Calculated properties

Sc7Zr2S11 (P-1) by r2SCAN+rVV10 → ΔV/V$_0$ after Li uptake to a lower cutoff of 0.05 V 90 %